First-principles data

Ca₂In₂Bi₃ in C2/m, #12, (001) surface, t_film = 10.5 Å
functional: GGA-PBEsol
vacuum work function: 4.11 eV